Computed values

Task: estimate the DFT (r2SCAN) result for Cr substituting for Cd in zinc-blende CdS [F-43m] (1 in 16) (remark: doubtful: the run may have ended in a false, metastable or unconverged electronic or spin state).
Answer: substitution energy 0.85 eV

Q: What does r2SCAN+SOC give for a lead atom occupying a silicon lattice site (site 3 of 5) in Nb$_{4}$Ti$_{4}$Si$_{5}$Ge$_{3}$ [Pm] (1 in 10) (remark: doubtful: it includes the strain energy of another functional's geometry)?
A: The substitution energy is 2.18 eV.

Task: estimate the r2SCAN+SOC result for Pd substituting for Pt in Pt2AgSe4 [I41/amd] (1 in 8) (remark: doubtful: it includes the strain energy of another functional's geometry).
Answer: substitution energy 0.03 eV

Q: What does WC give for a lithium atom occupying a zinc lattice site (site 2 of 3) in ZnCdSSe [Pmm2] (1 in 6) (remark: doubtful: it includes the strain energy of another functional's geometry)?
A: The substitution energy is 0.20 eV.

Task: estimate the MACE-MPA-0 (machine-learned potential) result for a tantalum atom occupying a hafnium lattice site in AlCo$_{2}$Hf [Fm$\bar{3}$m] (1 in 8).
Answer: substitution energy 0.32 eV

Task: estimate the r2SCAN+D3(BJ) result for a bismuth atom occupying a tellurium lattice site in YAsTe [Pnma] (1 in 8) (remark: doubtful: the cells may differ in a second way, such as a distortion that only some of them made, so their differences needn't come from the stated change).
Answer: substitution energy 1.88 eV

Q: What does PET-OMat-S (machine-learned potential) give for a zinc atom occupying a cobalt lattice site (next to 4 Co and 4 Ir) in GaCo$_{2}$Ir [F$\bar{4}$3m] (1 in 16)?
A: The substitution energy is -0.58 eV.

Task: estimate the rev-vdW-DF2 result for an antimony atom occupying a selenium lattice site (site 4 of 4) in 4H-niobium(IV) selenide (1 in 24).
Answer: substitution energy 1.82 eV

Task: estimate the DFT (r2SCAN) result for a bismuth atom occupying an antimony lattice site in Pd$_{2}$SbTe$_{3}$ [P$\bar{3}$] (1 in 6).
Answer: substitution energy -0.03 eV

Q: What does PET-OMat-S (machine-learned potential) give for Si substituting for Ge in K4Au7Ge2 [R-3m] (1 in 4)?
A: The substitution energy is -0.08 eV.

Q: What does DFT (LDA) give for a silver atom occupying a gold lattice site (7-fold site) in Sn$_{2}$Au$_{3}$Sb$_{2}$ [C2/m] (1 in 12) (remark: doubtful: it includes the strain energy of another functional's geometry)?
A: The substitution energy is 0.48 eV.

Task: estimate the SOGGA result for a vanadium atom occupying a tungsten lattice site (site 3 of 3) in W$_{3}$Ti$_{5}$C$_{4}$ [R3m] (1 in 12) (remark: doubtful: it includes the strain energy of another functional's geometry).
Answer: substitution energy -0.42 eV

Task: estimate the DFT (r2SCAN) result for a zinc atom occupying a germanium lattice site in GeCu$_{2}$O$_{4}$ [C2/c] (1 in 4).
Answer: substitution energy 2.91 eV

Q: What does DFT-PBEsol give for Be substituting for Al in V3Al [Pm-3n] (1 in 8)?
A: The substitution energy is 0.58 eV.

Q: What does vdW-DF2 give for Pb substituting for In in Ni2Au2In [C2/c] (1 in 6) (remark: doubtful: it includes the strain energy of another functional's geometry)?
A: The substitution energy is 0.77 eV.

Q: What does DFT (r2SCAN) give for I substituting for Te in a sheet of Ga2S2Te (1 in 12)?
A: The substitution energy is -0.40 eV.

Task: estimate the r2SCAN+rVV10 result for a phosphorus atom occupying a sulfur lattice site (site 2 of 2) in Pt$_{2}$ZrS$_{2}$Te$_{4}$ [P3m1] (1 in 8).
Answer: substitution energy 0.12 eV

Q: What does DFT-PBEsol give for an aluminum atom occupying a silicon lattice site in MnNb$_{2}$Si$_{2}$ [P4/mbm] (1 in 12) (remark: not the ground state)?
A: The substitution energy is 1.13 eV.

Q: What does hybrid DFT (HSE06) give for a germanium atom occupying an arsenic lattice site in Ba$_{2}$CdAsBi [Cmc2$_{1}$] (1 in 6) (remark: doubtful: it includes the strain energy of another functional's geometry)?
A: The substitution energy is 1.87 eV.

Q: What does r2SCAN+D3(BJ) give for Ga substituting for Cu (site 1 of 2) in kesterite Cu2ZnSnSe4 [I-4] (1 in 8) (remark: doubtful)?
A: The substitution energy is 0.73 eV.

Q: What does mBEEF give for an arsenic atom occupying an oxygen lattice site (next to 2 Mo and 1 Zn) in Mo$_{3}$Zn$_{2}$O$_{8}$ [P6$_{3}$mc] (1 in 16) (remark: doubtful: it includes the strain energy of another functional's geometry)?
A: The substitution energy is 5.83 eV.

Q: What does r2SCAN+rVV10 give for a vanadium atom occupying a chromium lattice site in RhCr$_{2}$ [Fd$\bar{3}$m] (1 in 16)?
A: The substitution energy is -0.61 eV.

Task: estimate the DFT (r2SCAN) result for a lanthanum atom occupying a barium lattice site (site 2 of 2) in nine-layer rhombohedral barium ruthenium trioxide (1 in 6).
Answer: substitution energy -1.17 eV

Q: What does DFT (r2SCAN) give for a silicon atom occupying a tin lattice site in K2NiF4-type dibarium stannate (1 in 5)?
A: The substitution energy is -1.92 eV.

Task: estimate the DFT (r2SCAN) result for a tellurium atom occupying an arsenic lattice site (site 3 of 5) in Al$_{3}$In$_{3}$PAs$_{5}$ [Pm] (1 in 10) (remark: doubtful).
Answer: substitution energy 1.13 eV

Q: What does DFT (r2SCAN) give for Ga substituting for Al in Fe3Ni4Al [C2/m] (1 in 4)?
A: The substitution energy is 0.43 eV.

Q: What does r2SCAN+rVV10 give for a gold atom occupying a tantalum lattice site in tantalum disulphide [R$\bar{3}$m] (1 in 8)?
A: The substitution energy is 4.57 eV.

Task: estimate the PET-OMat-S (machine-learned potential) result for a vanadium atom occupying a niobium lattice site in NbTaHf [P3m1] (1 in 9).
Answer: substitution energy 0.31 eV

Q: What does rVV10 give for Bi substituting for Cr in 2H-CrS2 [P63/mmc] (1 in 8)?
A: The substitution energy is 5.79 eV.

Task: estimate the DFT-PBEsol result for an iridium atom occupying a gallium lattice site in Heusler GaMnCo$_{2}$ (1 in 8).
Answer: substitution energy 1.70 eV

Task: estimate the PET-MAD-S 1.6 (machine-learned potential) result for an aluminum atom occupying a zinc lattice site in ordered Mg$_{0.5}$Zn$_{0.5}$Sc [P4mm] (1 in 8).
Answer: substitution energy 0.06 eV

Q: What does DFT (r2SCAN) give for a platinum atom occupying a palladium lattice site (site 1 of 3) in NiPd$_{3}$ [C2/m] (1 in 24) (remark: doubtful: it includes the strain energy of another functional's geometry)?
A: The substitution energy is -0.19 eV.